DFT results

When the niobium dioxide (100)/titanium dioxide (100) (P4₂/mnm) interface is calculated with r2SCAN+rVV10 with HSE06 band edges, the valence band offset ΔEv (positive if lower in TiO₂) is 2.06 eV and the conduction band offset ΔEc (positive if lower in TiO₂) is 0.199 eV.